At the r²SCAN+rVV10 level, the short-circuited W(110)/Pca2_1-Hf₀.₅Zr₀.₅O₂(001)/W(110) heterostructure (8 cation planes thick, ordered alloy, bcc W strained to fit the film, abrupt single-domain model, polarization counted from cubic fluorite, with Pt in place of the metal of the electrode's first plane at its top interface, polarized toward the top interface, at the interface that the polarization points away from) (remark: not checked against measurements; an electrode reconstructed) shows a surface density of contacts between the film's O and the electrode's W of 18.9 per nm², a minimum distance between O in the film and W in the electrode of 2.05 Å, an interatomic distance averaged over O(film)···W(electrode) contacts of 2.17 Å, a surface density of contacts between the film's Zr and the electrode's W of 13.9 per nm², a minimum distance between Zr in the film and W in the electrode of 2.97 Å and an interatomic distance averaged over Zr(film)···W(electrode) contacts of 3.45 Å.

At the r²SCAN+rVV10 level, a shorted capacitor of polar (Pca21) ZrO2 (001) between W(110) electrodes (8 cation planes thick, bcc W strained to fit the film, abrupt single-domain model, polarization counted from cubic fluorite, with 1/2 O removed and 1/2 N added for each outermost cation at its top interface, polarized away from the top interface, at the interface that the polarization points toward) (remark: not checked against measurements) shows a surface density of contacts between the film's O and the electrode's W of 8.8 per nm², a minimum distance between O in the film and W in the electrode of 2.01 Å, an interatomic distance averaged over O(film)···W(electrode) contacts of 2.08 Å, a surface density of contacts between the film's Zr and the electrode's W of 28.8 per nm², a minimum distance between Zr in the film and W in the electrode of 2.83 Å and an interatomic distance averaged over Zr(film)···W(electrode) contacts of 3.25 Å.